DFT results

Calculations on the neutral point defect N_i in Hf8CN7 (space group P2/m) (32-atom supercell, referenced to the pure elements) with r2SCAN-L (remark: doubtful: it includes the strain energy of another functional's geometry) yield a formation energy of 2.23 eV.
Calculations on the neutral point defect V_F in potassium copper fluoride (KCuF3) (space group Pm-3m) (40-atom supercell, referenced to the pure elements) with hybrid DFT (HSE06) (remark: doubtful: it includes the strain energy of another functional's geometry) yield a formation energy of 1.54 eV.
With HSE06+D3(BJ), we obtain for a neutral Pt vacancy in Hf3PtSe8 (space group P-3m1) (48-atom cell, from the pure elements) (remark: doubtful: it includes the strain energy of another functional's geometry) a formation energy of 4.82 eV.
With r2SCAN+D3(BJ), we obtain for the neutral point defect Sb_i in Sb4Se3 (space group R-3m) (supercell of 28 atoms, under antimony-rich conditions) a formation energy of 2.33 eV.
With DFT-PBEsol, we obtain for the neutral point defect V_O in RaAs2O6 (space group P-31m) (27-atom supercell, referenced to the pure elements) a formation energy of 3.77 eV.
Calculations on the neutral point defect V_Al (site 1 of 5) in indium aluminum antimonide (InAl5Sb6) (space group P3m1) (48-atom supercell, referenced to the pure elements) with AM05 (remark: doubtful: it includes the strain energy of another functional's geometry) yield a formation energy of 2.26 eV.
Calculations on the neutral point defect V_In (next to 1 Ga, 1 S and 4 Te) in In3GaTeS3 (space group Pm) (32-atom supercell, referenced to the pure elements) with DFT-PBEsol yield a formation energy of 2.21 eV.
With hybrid DFT (HSE06), we obtain for the neutral point defect H_i in ordered Cd0.25Zn0.75Te (space group P-4m2) (32-atom supercell, referenced to the pure elements) (remark: doubtful: it includes the strain energy of another functional's geometry) a formation energy of 2.23 eV.
Calculations on the neutral point defect V_Rh (site 3 of 3) in intermetallic Ta2Rh5Ni (space group Pbam) (32-atom supercell, referenced to the pure elements) with hybrid DFT (HSE06) (remark: doubtful: it includes the strain energy of another functional's geometry) yield a formation energy of 3.05 eV.
Calculations on the neutral point defect In_i in indium aluminum phosphide (InAl5P6) (space group C222) (24-atom supercell, referenced to the pure elements) with WC (remark: doubtful: it includes the strain energy of another functional's geometry) yield a formation energy of 3.81 eV.
With DFT-PBEsol, we obtain for the neutral point defect V_Nb (site 2 of 2) in intermetallic TiNb (space group I4/mmm) (supercell of 32 atoms, under titanium-rich conditions) a formation energy of 2.23 eV.
Calculations on the neutral point defect V_Si (site 2 of 8) in GeSi8C (space group Imm2) (50-atom supercell, referenced to the pure elements) with PET-OMAD-S (machine-learned potential) yield a formation energy of 1.77 eV.
With hybrid DFT (HSE06), we obtain for the neutral point defect V_Ba (site 1 of 2) in barium yttrium hafnium oxide (Ba3YHf2O9) (space group P-3m1) (30-atom supercell, referenced to the pure elements) (remark: doubtful: it includes the strain energy of another functional's geometry) a formation energy of 10.75 eV.
With hybrid DFT (HSE06), we obtain for the neutral point defect V_C (site 1 of 2) in molybdenum chromium carbide (MoCrC2) (space group P-3m1) (32-atom supercell, referenced to the pure elements) (remark: doubtful: it includes the strain energy of another functional's geometry) a formation energy of 0.88 eV.
Calculations on the neutral point defect V_Ti (next to 3 Hf, 1 Ti and 12 Zn) in ordered Hf0.25Ti0.75Zn2 (space group P3m1) (36-atom supercell, referenced to the pure elements) with AM05 (remark: doubtful: it includes the strain energy of another functional's geometry) yield a formation energy of 2.94 eV.
Calculations on the neutral point defect Vac_Mo in vanadium ruthenium molybdenum oxide (VRuMo2O10) (space group P4) (28-atom supercell, referenced to the pure elements) with OFR2 (remark: doubtful: it includes the strain energy of another functional's geometry) yield a formation energy of 7.84 eV.
With DFT (r2SCAN), we obtain for the neutral point defect Nb_Mo (8-fold site) in intermetallic Nb5Mo4Al (space group P4/mmm) (40-atom supercell, referenced to the pure elements) a formation energy of 0.27 eV.
Calculations on a neutral I vacancy in K2FeO6I (space group Fm-3m) (40-atom cell, from the pure elements) with rMS-RPBEl (remark: not the ground state; doubtful: it includes the strain energy of another functional's geometry) yield a formation energy of 6.13 eV.
Calculations on a neutral Nb vacancy (next to 12 Fe and 4 Nb) in YNb3Fe8 (space group P3m1) (36-atom cell, from the pure elements) with DFT (r2SCAN) yield a formation energy of 3.20 eV.
Calculations on the neutral point defect V_Cd (site 3 of 4) in Cd6S5Se (space group Pmmm) (24-atom supercell, referenced to the pure elements) with DFT-PBEsol yield a formation energy of 2.41 eV.
Calculations on the neutral point defect V_Co (site 1 of 3) in intermetallic NbCoAl (space group Amm2) (36-atom supercell, referenced to the pure elements) with PET-OMat-S (machine-learned potential) yield a formation energy of 2.02 eV.
Calculations on the neutral point defect Sn_i in ordered Sn0.5Ge0.5 (space group P3m1) (supercell of 36 atoms, under germanium-rich conditions) with DFT-PBEsol (remark: doubtful: the cell, or its vacuum, may be too small for this result) yield a formation energy of 1.02 eV.
With optPBE-vdW, we obtain for the neutral point defect V_Cu in a sheet of copper iodide (CuI) (supercell of 36 atoms, under iodine-rich conditions) (remark: doubtful: it includes the strain energy of another functional's geometry) a formation energy of -0.74 eV.
With vdW-DF-cx, we obtain for the neutral point defect V_As (next to 4 Al) in InAl5As3Sb3 (space group P3m1) (36-atom supercell, referenced to the pure elements) (remark: doubtful: it includes the strain energy of another functional's geometry) a formation energy of 3.49 eV.